Simulation summary

r²SCAN predicts that UNiC2 (#129) has a crystal density of 11.8 g/cm^3.